{"formula": "hydroxylated monoclinic HfO2(-111), with 2.3 terminal OH and 2.3 bridging OH per nm²", "case": "reaction OH* + NH3 → NH2* + H2O (surface group's replacement), 1.31 nm² cell", "xc": "HSE06-D3(BJ)//r²SCAN+rVV10", "remark": "not checked against measurements; no saddle was found; the barrier may be largely the molecule's release from another site", "ΔE‡ relative to the adsorbed reactants [eV]": 2.14}
{"formula": "otherwise unpassivated InSb(110) surface", "case": "reaction H* + H* → H2(g) (recombinative desorption) at two top atoms that face each other across a trough (In-H and Sb-H), 1.80 nm² surface cell", "xc": "r²SCAN+rVV10", "remark": "this method missed its lab check on barriers", "forward activation energy [eV]": 0.59, "barrier for the back reaction of the adsorbed products [eV]": 1.30}
{"formula": "ScF3(100) at its sixfold site", "case": "ligand transfer F* + SiCl2(CH3)2 → Cl* + SiFCl(CH3)2, which hands Cl to a top Sc atom (originally bonded to 6 F), 1.62 nm² cell", "xc": "rev-vdW-DF2//r²SCAN+rVV10", "remark": "r2SCAN+rVV10 missed its lab check on barriers; a lower path may exist; other bonds change too; the barrier may be largely the molecule's release from another site; the saddle covers only part of the step", "reaction barrier with respect to the adsorbed reactant [eV]": 0.43, "energy of the transition state relative to the isolated reactants [eV]": -0.37, "E_TS − E_products(ads) [eV]": 0.68}
{"formula": "clean InAs(110)", "case": "etch step HCl(g) → Cl (on 1 In) + H (on 1 As) (HCl splitting its H-Cl bond, starting over In and As), 1.57 nm² surface cell", "xc": "r²SCAN+rVV10", "remark": "not checked against measurements", "reaction barrier measured from the adsorbed initial state [eV]": 0.01, "E(TS) − E(separated reactants) [eV]": -0.56, "E_a (reverse) [eV]": 0.47}
{"formula": "Ge(111) with a single hydrogen atom chemisorbed on each first-layer germanium atom", "case": "etch step (*Ge)3GeCl + HCl(g) → (*Ge)2GeCl2 + *GeH (HCl breaking the Ge-Ge back bond), 1.25 nm² surface cell", "xc": "r²SCAN+rVV10", "remark": "this method missed its lab check on barriers", "reaction barrier measured from the adsorbed initial state [eV]": 2.04, "E(TS) − E(separated reactants) [eV]": 1.81, "E_a (reverse) [eV]": 1.34}
{"formula": "clean GaN(10-10)", "case": "etch step *NH2 + *NH → *N + NH3(g) (NH3 forming from NH2 and a neighbouring NH; once the site has reacted with 3 HBr), 0.99 nm² surface cell", "xc": "HSE06-D3(BJ)//r²SCAN+rVV10", "remark": "not checked against measurements; the initial surface may have a lower form", "reaction barrier height [eV]": 3.36, "transition-state energy relative to the adsorbed products [eV]": 0.63}
{"formula": "clean strained Si(001)-(2×1), ε_∥ = +1.5%", "case": "reaction C (adatom) + Si (top layer) → C (top layer) + Si (adatom) (an adatom's exchange into the top layer), 2.44 nm² surface cell", "xc": "RPBE//r²SCAN+rVV10", "remark": "not checked against measurements; a bare dimer is flat rather than buckled in some state; on this stretched face a flat dimer may be lower", "activation energy (largest minimum-to-saddle rise) [eV]": 0.80}
{"formula": "InGaZnO4 in the amorphous state", "case": "reaction Zn-O + H2S → Zn-SH + H-O of one molecule with one Zn-O bond, for the bond that gave the lowest TS in the search", "xc": "r²SCAN on r²SCAN+rVV10 geometries", "remark": "barely checked against measurements; a learned potential made the glass; probably about 0.2 eV too low, to judge by coupled cluster on molecules; the search is unsure in glasses with a metal; the molecule may have easier ways to react; the attacked bond doesn't fully break; includes the molecule's move from another atom, where it may react more easily", "activation barrier ΔE‡ referenced to the molecule's most stable precursor state at the bond [eV]": 0.18}
{"formula": "hydroxyl-terminated β-Ga2O3(010), 5.8 terminal OH and 5.8 bridging OH per nm²", "case": "reaction O-H* + O-Ga(NMe2)2* → (O)2Ga(NMe2)* + HNMe2 (later ligand exchange; following O-H* + Ga(NMe2)3 → O-Ga(NMe2)2* + HNMe2; the grafted Ga is bonded to one O and one OH of the surface), 1.37 nm² surface cell", "xc": "ωB97M-V//r²SCAN+rVV10", "remark": "r2SCAN+rVV10 missed its lab check on barriers; other bonds change too", "energy barrier measured from an intermediate [eV]": 0.34, "E_b,rev from an intermediate state [eV]": 0.25, "effective energy barrier including the desorption step (largest climb from any state to any later state) [eV]": 1.02}
{"formula": "low-cristobalite SiO2(101) carrying 4.9 single (Q³) SiOH groups per 100 Å²", "case": "reaction La-O-H* + Ti(OMe)4 → La-O-Ti(OMe)3* + MeOH (next cycle's ligand exchange; following O-H* + LaCp3 → O-La(C5H5)2* + CpH and then O-La(C5H5)2* + H2O → O-La(C5H5)(OH)* + CpH and then O-La(C5H5)(OH)* + H2O → O-La(OH)2* + CpH; the grafted La is bonded to two O and two OH of the surface), 1.63 nm² supercell", "xc": "HSE06-D3(BJ)//r²SCAN+rVV10", "remark": "r2SCAN+rVV10 missed its lab check on barriers; the starting surface has a lower form", "ΔE‡ relative to the adsorbed reactants [eV]": 0.74, "ΔE‡ relative to separated reactants [eV]": -1.55, "transition-state energy relative to the adsorbed products [eV]": 0.27, "overall E_a (max. rise from any state to a later state, incl. desorption) [eV]": 1.08}
{"formula": "otherwise unpassivated AlAs(110) surface", "case": "reaction AsH3(g) + CH3* → AsH2* + CH4(g) (exchange with a surface group; the molecule's H atom bonds to the surface group's C atom, and the rest of the molecule stays on the surface) at a surface Al atom, next to an H-covered As atom, in-plane cell area 1.36 nm²", "xc": "ωB97M-V//r²SCAN+rVV10", "remark": "not checked against measurements", "activation energy with respect to the adsorbed reactant [eV]": 1.15, "apparent activation energy (TS relative to the separated reactants) [eV]": 0.23, "barrier for the back reaction of the adsorbed products [eV]": 1.28}
{"formula": "clean (110) face of GaAs", "case": "reaction As(CH3)3(g) → As(CH3)2* + CH3* (dissociative adsorption; As(CH3)2 goes to the As atom and CH3 to the Ga atom) at two bonded surface atoms (bare Ga and bare As), 1.35 nm² surface cell", "xc": "rev-vdW-DF2//r²SCAN+rVV10", "remark": "r2SCAN+rVV10 missed its lab check on barriers; a higher saddle may lie on the way; a lower path may exist", "activation energy with respect to the adsorbed reactant [eV]": 2.34, "apparent activation energy (TS relative to the separated reactants) [eV]": 1.40, "energy barrier of the reverse step [eV]": 2.26}
{"formula": "hydrogen-passivated (2×1) reconstruction of the germanium (001) surface, outside the reaction site", "case": "reaction B2H6(g) → BH3* + BH3(g) (dissociative adsorption; one BH3 stays on the Ga atom) at the two atoms of one dimer (bare Ge and bare Ga), 2.56 nm² surface cell", "xc": "r²SCAN+rVV10", "remark": "this method missed its lab check on barriers; the products lie above the transition state; the saddle covers only part of the step", "activation energy with respect to the adsorbed reactant [eV]": 0.45, "apparent activation energy (TS relative to the separated reactants) [eV]": 0.09, "effective energy barrier including the desorption step (largest climb from any state to any later state) [eV]": 0.99}
{"formula": "wurtzite ZnO(10-10) surface, hydroxylated to 3.0 terminal OH nm⁻² and 3.0 bridging OH nm⁻², with 3.0 H2O nm⁻²", "case": "reaction O-H* + Si2Cl6 → O-Si(SiCl3)Cl2* + HCl (first ligand exchange; SiCl3 = trichlorosilyl), 1.34 nm² surface cell", "xc": "r²SCAN+rVV10", "remark": "this method missed its lab check on barriers; a barrierless path may exist; a lower path may exist; a more strongly bound state lies off this path", "activation energy with respect to the adsorbed reactant [eV]": 0.39}
{"formula": "clean (110) surface of Ta", "case": "reaction N2H4 → NHNH2* + H* (dissociative adsorption), 1.23 nm² surface cell", "xc": "rev-vdW-DF2//r²SCAN+rVV10", "remark": "r2SCAN+rVV10 missed its lab check on barriers", "activation energy with respect to the adsorbed reactant [eV]": 0.31, "apparent activation energy (TS relative to the separated reactants) [eV]": -1.32, "energy barrier of the reverse step [eV]": 2.11}
{"formula": "hydrogen-passivated (2×1) reconstruction of the silicon (001) surface, outside the reaction site", "case": "reaction Si4H10(g) → Si2H5* + Si2H5* (dissociative adsorption) at neighbouring atoms of two dimers in one row (bare Si and bare Si), 2.36 nm² surface cell", "xc": "r²SCAN+rVV10", "remark": "this method missed its lab check on barriers; a barrierless path may exist", "activation energy with respect to the adsorbed reactant [eV]": 0.31, "apparent activation energy (TS relative to the separated reactants) [eV]": -0.35, "energy barrier of the reverse step [eV]": 2.43, "overall activation energy, largest rise from any state to a later one [eV]": 0.31}
{"formula": "(0001) surface of β-Si3N4 terminated by NH2 (6.0 nm⁻²) and NH (6.0 nm⁻²)", "case": "etch step (*N)2(*NH)SiF + HCl(g) + NH3(g) → (*N)2SiClF···*NH2 + NH3(g) (HCl adding across the Si-N back bond (to *NH), with NH3 as the proton's relay), 1.50 nm² surface cell", "xc": "HSE06-D3(BJ)//r²SCAN+rVV10 with a ωB97M-V cluster correction", "remark": "r2SCAN+rVV10 missed its lab check on barriers; a higher saddle may lie on the way; a proton is already shared or passed in the adsorbed state; the saddle covers only a later part of the step", "reaction barrier measured from the adsorbed initial state [eV]": 2.96}
{"formula": "bare MgO(100)", "case": "etch step NF3(g) → F (on 1 Mg) + NF2 (on 3 Mg and 1 O), with the surface's O-Mg and Mg-O parted (NF3 breaking its N-F bond), 1.41 nm² cell", "xc": "RPBE//r²SCAN+rVV10", "remark": "not checked against measurements", "reaction barrier measured from the adsorbed initial state [eV]": 1.07, "E(TS) − E(separated reactants) [eV]": 1.22, "E_a (reverse) [eV]": 1.37, "overall activation energy (maximum energy increase from any state to any subsequent state) [eV]": 1.22}
{"formula": "bare Si0.5Ge0.5(100), with buckled dimers (p(2×2))", "case": "etch step (*Ge)(*GeCl)(*Si)SiCl → (*Ge)(*Si)SiCl2 + *Ge (Cl moving from its neighbour; once the site has reacted with 1 Cl2), 1.22 nm² cell", "xc": "r²SCAN+rVV10", "remark": "this method missed its lab check on barriers; one random arrangement of the alloy", "reaction barrier height [eV]": 1.27, "E_a (reverse) [eV]": 0.10}
{"formula": "H-covered GaN(0001), with one Sc atom in the nearest like top site that isn't bonded to the site", "case": "reaction H* + H* → H2(g) (recombinative desorption) at two neighbouring top atoms (Ga-H and Ga-H), θ(H) = 3/4, in-plane cell area 1.05 nm²", "xc": "RPBE//r²SCAN+rVV10", "remark": "r2SCAN+rVV10 missed its lab check on barriers; the saddle may be that of another motion", "energy barrier measured from an intermediate [eV]": 3.05, "E_b,rev from an intermediate state [eV]": 0.26}
{"formula": "clean monoclinic ZrO2(001) surface", "case": "etch step CF3I(g) → CF3 (on 1 O and 1 Zr) + I (on 2 Zr), with the surface's O-Zr formed (CF3I breaking its C-I bond), 1.07 nm² surface cell", "xc": "HSE06-D3(BJ)//r²SCAN+rVV10", "remark": "not checked against measurements; the surface is metastable, as it has a lower form", "reaction barrier with respect to the adsorbed reactant [eV]": 1.88, "energy of the transition state relative to the isolated reactants [eV]": 1.11, "E_b,rev [eV]": 4.00, "overall energy barrier (largest energy rise from any state to any later state) [eV]": 1.88}
{"formula": "CoCl2(10-14) with one added CoCl2 unit", "case": "ligand transfer Cl* + Hhfac → hfac* + HCl, which hands hfac to the added Co atom (originally bonded to 4 Cl), 1.49 nm² cell", "xc": "RPBE//r²SCAN+rVV10", "remark": "r2SCAN+rVV10 missed its lab check on barriers; a higher saddle may lie on the way", "reaction barrier with respect to the adsorbed reactant [eV]": 0.29, "energy of the transition state relative to the isolated reactants [eV]": 0.48, "E_TS − E_products(ads) [eV]": 0.19, "overall activation barrier including product desorption (maximum energy increase from any state to a subsequent one) [eV]": 0.48}
{"formula": "pristine InP(110) surface", "case": "reaction MeOH → OMe* + H* (dissociative adsorption), 1.47 nm² surface cell", "xc": "RPBE//r²SCAN+rVV10", "remark": "r2SCAN+rVV10 missed its lab check on barriers", "activation energy with respect to the adsorbed reactant [eV]": 1.39, "apparent activation energy (TS relative to the separated reactants) [eV]": 0.98, "energy barrier of the reverse step [eV]": 0.93}
{"formula": "GeSe in the amorphous state", "case": "reaction Ge-Ge + CH3OH → Ge-OCH3 + H-Ge of one molecule with one Ge-Ge bond, for the bond that gave the lowest TS in the search", "xc": "r²SCAN on r²SCAN+rVV10 geometries", "remark": "barely checked against measurements; a learned potential made the glass; probably about 0.2 eV too low, to judge by coupled cluster on molecules; a higher saddle may lie on the way", "activation barrier ΔE‡ referenced to the molecule's most stable precursor state at the bond [eV]": 0.63}
{"formula": "diamond(100)-(2×1), with one H on each dimer atom", "case": "etch step (*C)2(*CH)CH + NF2(g) → (*C)2(*CH)C• + NHF2(g) (NF2• taking H), 1.01 nm² surface cell", "xc": "rev-vdW-DF2//r²SCAN+rVV10", "remark": "r2SCAN+rVV10 missed its lab check on barriers; semilocal DFT tends to lower or remove radicals' barriers", "reaction barrier measured from the adsorbed initial state [eV]": 0.89, "E(TS) − E(separated reactants) [eV]": 0.78, "overall E_a (max. rise from any state to a later one, incl. desorption) [eV]": 1.43}
{"formula": "fluorinated bixbyite In2O3(111) (F: 10.1 nm⁻²)", "case": "etch step *InF4 + HCl(g) → *InF4-Cl + H (on 1 F) (HCl splitting its H-Cl bond), 1.78 nm² surface cell", "xc": "r²SCAN+rVV10", "remark": "not checked against measurements; a barrierless path may exist; the surface has many forms, and lower ones may exist", "reaction barrier measured from the adsorbed initial state [eV]": 0.04, "E(TS) − E(separated reactants) [eV]": -0.41}
{"formula": "amorphous Ta2O5 with a surface OH density of 4.7 nm⁻²", "case": "etch step *Ta + *OH + HI(g) → *Ta-I + H2O(g) (HI turning OH into H2O), site Ta initially bonded to O at 1.86, 1.90, 1.93, 1.97, 2.16 and 2.17 Å, 1.27 nm² cell", "xc": "HSE06-D3(BJ)//r²SCAN+rVV10", "remark": "not checked against measurements; a higher saddle may lie on the way; one patch of a glass that a learned potential made; the saddle covers only a later part of the step; the surface is metastable, as it has a lower form", "activation energy E_a referenced to the path's starting point [eV]": 0.43, "E(TS) − E(separated reactants) [eV]": -0.53}
{"formula": "clean GaAs(110)", "case": "reaction AsH3(g) → AsH2* + H* (dissociative adsorption; AsH2 goes to the In atom and H to the As atom) at two bonded surface atoms (bare In and bare As), 1.35 nm² cell", "xc": "r²SCAN+rVV10", "remark": "this method missed its lab check on barriers", "activation energy with respect to the adsorbed reactant [eV]": 1.27, "apparent activation energy (TS relative to the separated reactants) [eV]": 0.63, "energy barrier of the reverse step [eV]": 1.33}
{"formula": "hydroxylated rutile SnO2(110), with 4.7 terminal OH and 4.7 bridging OH per nm²", "case": "reaction O-H* + WF6 → O-WF5* + HF (first ligand exchange), 1.29 nm² cell", "xc": "rev-vdW-DF2//r²SCAN+rVV10", "remark": "r2SCAN+rVV10 missed its lab check on barriers; sensitive to the slab's thickness", "energy barrier measured from an intermediate [eV]": 0.68, "apparent activation energy (TS relative to the separated reactants) [eV]": -0.12, "E_b,rev from an intermediate state [eV]": 0.70, "effective energy barrier including the desorption step (largest climb from any state to any later state) [eV]": 0.92}
{"formula": "ZnF2(110)", "case": "ligand transfer F* + Si(CH3)3(NMe2) → NMe2* + SiF(CH3)3, which hands NMe2 to a top Zn atom (originally bonded to 5 F), 1.65 nm² cell", "xc": "RPBE//r²SCAN+rVV10", "remark": "r2SCAN+rVV10 missed its lab check on barriers; a lower path may exist", "reaction barrier with respect to the adsorbed reactant [eV]": 1.56, "energy of the transition state relative to the isolated reactants [eV]": 1.73, "E_TS − E_products(ads) [eV]": 0.62, "overall activation barrier including product desorption (maximum energy increase from any state to a subsequent one) [eV]": 1.73}